Computed values

According to rVV10, a neutral U-on-Pd antisite in UPdSb2 (P4/nmm) (32-atom cell, from the pure elements) (remark: doubtful: it includes the strain energy of another functional's geometry) has an energy of formation of 1.74 eV.
According to DFT (PBEsol), Cl_Se in tetragonal palladium zinc selenide (Pd5ZnSe) (P4/mmm) (on 1 of 4 sublattice sites) has an electronic density of states near the Fermi level (within about 0.4 eV) of 0.419 states/eV per atom.
At the WC level, Mo_Zr (next to 6 Au and 4 Pt) in tetragonal Zr-Pt-Au compound Zr2PtAu3 (P4mm) (on 1 of 8 sublattice sites) shows an electronic density of states near the Fermi level (within about 0.4 eV) of 0.491 states/eV per atom, a spin polarisation near the Fermi level of 4.88 %, a net spin magnetisation per cell of 0.857 μ_B and a largest local magnetic moment (spin contribution) of 0.934 μ_B.
According to rVV10, a nanosheet of monoclinic RhPoAt (C2/m) (1-layer) has a cleavage energy of 0.46 J m-2.
At the HSE12s level, the (010) surface of orthorhombic yttrium carbide (Y3C) (Immm) (5.0 Å thick layer) shows a calculated energy gap of 0.00 eV.
At the DFT (LDA) level, Se_Te in tetragonal CuInSiTe4 (I-4) (on 1 of 20 sublattice sites) (remark: doubtful: it includes the strain energy of another functional's geometry) shows an energy of substitution of -0.39 eV.
At the GAM level, orthorhombic Pt-Rh-Al compound PtRh5Al6 (Cmmm) (remark: doubtful: it includes the strain energy of another functional's geometry) shows a formation energy of -1.02 eV/atom.
At the DFT (r2SCAN) level, tetragonal Ta-Co-Ga compound TaCo4Ga3(100) (I4/mmm) (6.1 Å thick layer) shows an electronic density of states near the Fermi level (within about 0.2 eV) of 0.539 states/eV per atom, a spin polarisation near the Fermi level of -19.25 % and a largest local magnetic moment (spin contribution) of 1.192 μ_B.
According to HISS, monoclinic Y-Cu-Ga compound Y3Cu2Ga9 (C2/m) has an electronic density of states near the Fermi level (within about 0.4 eV) of 0.283 states/eV per atom.
According to DFT (r2SCAN), In_Ga (site 2 of 5) in trigonal Ga5AlAsSb5 (P3m1) (on 1 of 15 sublattice sites) has a lattice constant a of 4.296 angstrom, a c-axis length of 21.25 angstrom, an average distance from the dopant site to its 4 nearest neighbors of 2.786 angstrom and a change in cell volume per atom of 1.158 %.
At the BEEF-vdW level, monoclinic lanthanum cobalt germanide (La2CoGe2) (C2/m) shows an electronic density of states near the Fermi level (within about 0.4 eV) of 0.845 states/eV per atom.
According to HISS, Cd_Mg in layered hexagonal MgMoN2 (on 1 of 8 sublattice sites) has a calculated largest eigenvalue gap in the neighborhood of the Fermi level of 1.297 eV and a calculated E_LUMO − E_HOMO of 1.297 eV.
At the AM05 level, tetragonal Cs2SnBr4I2 (I4/mmm) shows an effective mass of electrons of 0.39 m_0.
According to GAM, the (010) surface of orthorhombic barium magnesium sulfide (BaMg2S3) (Immm) (10.3 Å thick layer) has an electron affinity (EA) of 2.55 eV.
At the MS-PBEl level, the (110) surface of cubic cesium lithium iron chloride (Cs2LiFeCl6) (Fm-3m) (14.1 Å thick layer) (remark: not the ground state) shows an ionisation energy of 6.56 eV.
According to r2SCAN+D3(BJ), a sheet of HfTiSe2Te2 (Cm) (3 layers) has an electronic density of states near the Fermi level (within about 0.2 eV) of 0.208 states/eV per atom.
According to HISS, tetragonal Zr-Ta-Zn compound Zr5TaZn4(110) (P4/mmm) (4.7 Å thick layer) (remark: doubtful) has an electronic density of states near the Fermi level (within about 0.2 eV) of 0.850 states/eV per atom.
At the OFR2 level, the (001) surface of ZnTa2O6 (P42/mnm) (9.2 Å film) shows an electron affinity (EA) of 4.62 eV.
According to r2SCAN+SOC, the (100) surface of tetragonal magnesium lanthanum nitride (MgLa2N2) (I4/mmm) (9.3 Å thick layer) (remark: doubtful: it includes the strain energy of another functional's geometry) has a surface formation energy of 1.19 J m-2.
At the r2SCAN+SOC level, tetragonal lanthanum zinc silicide (LaZnSi) (I-4m2) shows an electronic density of states near the Fermi level (within about 0.2 eV) of 0.573 states/eV per atom.
At the TASK level, hexagonal strontium gallium silicide (SrGaSi) (P-6m2) shows an electronic density of states near the Fermi level (within about 0.4 eV) of 0.277 states/eV per atom.
At the DFT (LDA) level, monoclinic In4Al2N5As (Cm) shows an electronic density of states near the Fermi level (within about 0.4 eV) of 0.076 states/eV per atom.
At the DFT (r2SCAN) level, In_Pb^0 (site 2 of 2) in rhombohedral lithium indium lead oxide (LiInPb2O6) (R3) (relative to the pure elements, supercell of 30 atoms) shows an energy of formation of -0.08 eV.
At the DFT (r2SCAN) level, Al2InGa3PAs5 (R3) shows a volume per atom of 23.2 Å3/atom.
According to hybrid DFT (HSE06), monoclinic Bi3PS3(010) (P21/m) (8.1 Å thick layer) (remark: doubtful: it includes the strain energy of another functional's geometry) has a surface formation energy of 0.22 J m-2.
According to DFT (PBEsol), the (110) surface of tetragonal calcium zinc germanide (Ca5Zn4Ge) (P4/mmm) (7.6 Å thick layer) has an electronic density of states near the Fermi level (within about 0.2 eV) of 0.735 states/eV per atom.
According to HISS, trigonal Hf4Sb2AsP(11-20) (P-3m1) (3.8 Å thick layer) has a calculated energy gap of 0.00 eV.
At the PET-OMat-S (machine-learned potential) level, tetragonal Y-Ni-Al compound YNi2Al2(100) (I4/mmm) (8.1 Å thick layer) shows a surface formation energy of 1.40 J m-2.
At the DFT (r2SCAN) level, V_O^0 in cubic RbMgBO3 (P213) (cell size N_atoms = 24) shows a strong optical absorption onset E_onset at 10 μm⁻¹ of 3.393 eV, an optical reflectance for 589 nm light of 6.697 %, a n at 589 nm of 1.698, an extinction coefficient k at 589 nm of 0.000, a n at 193 nm of 1.772 and an extinction coefficient k at 193 nm of 0.217.
At the PET-MAD-S 1.6 (machine-learned potential) level, hexagonal lanthanum rhodium arsenide (La2RhAs2) (P63/mmc) shows a c44 of 39.69 GPa, a polycrystalline Poisson's ratio ν (Hill average) of 0.362, a polycrystalline P-wave velocity of 3.889 km/s, an isotropic aggregate VS of 1.807 km/s and a Debye temperature from elastic constants of 208.7 K.
At the AM05 level, tetragonal Ti2Ag2Cu2AlGa (P-4m2) (remark: doubtful: the cells may differ in a second way, such as a distortion that only some of them made, so their differences needn't come from the stated change) shows an electronic density of states near the Fermi level (within about 0.4 eV) of 0.578 states/eV per atom.
According to DFT (PBEsol), triclinic Y6PbGe3Si4 (P1) has an electronic density of states near the Fermi level (within about 0.4 eV) of 0.435 states/eV per atom and an E_mix (ref. Y3Ge2Si2 and Y3Pb2Si2, both C2/m) of 16.39 meV/atom.